Computed values

With TPSS, we obtain for InAl2As2P (P3m1) a computed smallest direct gap of 1.112 eV.